r2SCAN+rVV10 gives a Ga dangling bond (backed by three N) near the interface of Si3N4 on the polar faces of Al0.25Ga0.75N (0.6 Å into the Al0.25Ga0.75N from interface 1, the metal face, (0001), of Al0.25Ga0.75N against Si3N4, total charge 0, reaction: Ga• + HF → Ga-F + H) (remark: one path at one site in one model; a carrier stays in the bands, so the reacting atoms have another charge; not checked against measurements) a ΔE(∞), reactants and products each at infinite separation of -0.45 eV.
LAK on r2SCAN geometries gives a Zn atom (bonded to 4 O; 2.29 Å from the defect) at interstitial H (charge +1; as a hydroxyl; nearest metals Zn at 2.3 Å, Zn at 2.3 Å, Zn at 2.4 Å, Zn at 2.6 Å and Zn at 2.9 Å) in amorphous GaZnO_x (Ga/Zn = 1/5) (remark: such values missed their lab check; a learned potential made the glass) a ⁶⁷Zn NQCC (C_Q) of -15.9 MHz.
rev-vdW-DF2 gives the band of the Si-O stretch of OH bonded to Si (mixed with the motion of the slab's own bonds; one mode per cell) at the reacting site before the step O-HfCl3* + H2S → O-HfCl2(SH)* + HCl (earlier: HfCl4 binds at O-H and loses Cl as HCl) on Q³ α-cristobalite SiO2(101) surface (4.9 SiOH nm⁻²) (computational cell 1.6 nm² in area) a mean internuclear distance r of the bonds taking part in the stretch of 1.633 Å.
HSE06 (relaxed in HSE06) predicts that an O vacancy in amorphous In-Mg-Zn oxide (In:Mg:Zn = 3:1:2) (remark: a learned potential made the glass; not checked against measurements) has a standard deviation over sites of the lowest single-hop vacancy migration barrier, charge +2 of 0.31 eV.
DD-PBE0 on HSE06 geometries predicts that Si on N's site next to Si on N's site in beta-Si3N4 (space group P63/m) (charge -1, spin 1/2, on the N site with 3 Si at a mean 1.73 Å and the N site with 3 Si at a mean 1.73 Å, about C1 symmetry, nucleus: Si with 4 Si at 2.17 to 2.25 Å, part of the defect, 3.31 Å from the atom with the most spin) (remark: this charge is never the stable one; the isotropic part lacks core polarization) has a ²⁹Si a_iso of 3.54 MHz and an anisotropic ²⁹Si hyperfine constant b (A∥ = a + 2b) of -0.34 MHz.
r2SCAN+rVV10//rev-vdW-DF2 gives Ti(N(CH3)2)4 on Ti5Si3 (0001), Si/Ti-terminated (remark: the same calculation in rev-vdW-DF2 missed its lab check; run without spin, with rev-vdW-DF2's change with spin added) an energy of adsorption (negative = exothermic) of -3.59 eV and an E_f (vs. Ti(s), CH4(g), NH3(g), H2(g)) of 3.09 eV.
r2SCAN+rVV10//rev-vdW-DF2 gives the surface step Mo(acac)3* → Mo(CH3C(O)CC(CH3)O)(acac)2* + H* on a slab of Mo(110) carrying 14.3 preadsorbed Al atoms per nm² (1.75 nm² cell, acac: acetylacetonate) (remark: the same calculation in rev-vdW-DF2 missed its lab check on clean surfaces' barriers) an ETS relative to the gas-phase reactant of -1.14 eV.
ωB97M-V/C-PCM//B3LYP-D4 gives Si-C bond breaking by the HF/H3O⁺ pair in the water-solvated Si(OH)F2-CH3 cluster model of a low-dielectric-constant organosilicate (1 M pre-complexed etchant, +3 explicit H2O, associative route) (remark: this method missed its lab check) an effective activation Gibbs energy at 25 °C (maximum rise above the lowest preceding minimum, reactants included) of 156.9 kJ mol⁻¹ and a log10 of the reaction rate per bond in 1/s from the Eyring equation at 25 °C with the preassociated etchant complex at 1 M of -14.7.
DFT-r2SCAN predicts that an O atom (bonded to 2 Ga and 1 Zn; 3.47 Å from the defect) at an O vacancy holding one H (charge +1; as H on metal; the missing O was bonded to 2 Ga and 2 Zn; nearest metals Zn at 1.9 Å, Ga at 1.9 Å, Zn at 2.4 Å, Ga at 2.4 Å and Zn at 3.4 Å) in amorphous GaZnO_x (Ga/Zn = 2/1) (remark: not checked against measurements; a learned potential made the glass; without the cell's charged background, about 0.2 eV higher per unit of positive charge; with the core hole its sign may differ) has an O 1s BE shift (initial state only) vs. mean O BE of the defect-free film of 0.30 eV and an O 1s binding energy shift in the initial-state approximation, relative to the same atom without the defect of 0.00 eV.
HSE06 ΔSCF on r2SCAN geometries gives an O atom (of a hydroxyl; neighbours Ga at 2.10 Å (which has 5 O), Zn at 2.14 Å (5 O), In at 2.19 Å (6 O); H at 0.971 Å; 0.97 Å from the defect) at interstitial H (charge -1; as a hydroxyl; nearest metals Ga at 2.3 Å, Ga at 2.5 Å, Ga at 2.6 Å, Zn at 2.6 Å and In at 2.6 Å) in amorphous In-Ga-Zn oxide (In:Ga:Zn = 2:1:2) (remark: a learned potential made the glass; metals trap two of the electrons, and in HSE06 such forms are almost never as stable as charge +1; includes a lasting rearrangement of the glass; without the cell's charged background, about 0.2 eV higher per unit of positive charge) an O 1s core-level binding energy shift relative to the O average in the defect-free film of 1.33 eV.
DFT-HSE06 gives V_O defect in amorphous Sn-Zn oxide, Sn/Zn = 2/1 (remark: a learned potential made the glass; not checked against measurements) a standard deviation over sites of the lowest single-hop vacancy migration barrier, charge +2 of 0.43 eV.
RPBE on r2SCAN geometries predicts that palladium diffusion via vacancies in AuAl2 (space group Fm-3m) (substitutional on the Al site, paired with an Al vacancy, chemical potentials limited by the elemental phases or spontaneous vacancy formation, competing compounds neglected) (remark: the same calculation in r2SCAN missed its lab check; diffusion in real samples may be far faster) has an activation energy of diffusion with equilibrium vacancies, Au-rich of 1.49 eV and an activation energy of diffusion with equilibrium vacancies, Al-rich of 2.11 eV.